crystal; system; method; remark; result
I41/amd Sn(101) on P-3m1 Sm2O2S(0001); -; r2SCAN+rVV10; this method failed a lab check: work of separation; work of separation 0.57 J/m²
rock-salt ThP(100)/cubic LaPd3(100) interface; -; r2SCAN+rVV10; -; "work of separation 2.92 J/m²; shortest distance across 2.84 Å; contact potential -1.96 eV"
Cl interstitial at the Er3Si5/Si interface with Er3Si5(0001) ∥ Si(111); 1.3×10¹⁴ per cm²; r2SCAN meta-GGA; "another sort of site lies lower; a lone dopant may differ; an idealized interface; this method failed its lab check"; "electron barrier 0.13 eV; hole barrier 0.65 eV"
fluorite-type PrH2(111)/monoclinic LaVO4(010) interface; -; r2SCAN+rVV10; this method failed a lab check: work of separation; work of separation 0.95 J/m²